Calculated properties

AgAl₂LaPt₂ (space group Cccm, No. 66) / PET-OMat-S (machine-learned potential) (remark: doubtful: the cell and its end members may not have kept one structure) / enthalpy of mixing ΔH_mix from the P6/mmm end members LaAg₃Al₂ and LaPt₃Al₂: 10.82 meV atom⁻¹